crystal; theory; remark; reaction threshold energy from thermochemistry at 0 K [eV]
Rh(OH)2⁻ formation by electron attachment to gas-phase RhO(OH)2 with loss of a neutral oxygen atom; PBE0-D3(BJ)//ωB97X-D3(BJ); not checked against measurements; 1.94
gas-phase dissociative ionization e⁻ + IrMeCl2 → IrCl2 + CH3⁺ + 2 e⁻; CCSD(T)//ωB97X-D3(BJ); not checked against measurements; 12.16
gas-phase dissociative ionization e⁻ + SeEt2 → SeEt + C2H5⁺ + 2 e⁻; PBE0-D3(BJ)//ωB97X-D3(BJ); not checked against measurements; 10.70
the gas-phase dissociative ionization e⁻ + Sc(vinyl)Cl2 → Sc(vinyl)Cl + Cl⁺ + 2 e⁻; r²SCAN-D4//ωB97X-D3(BJ); not checked against measurements; 18.36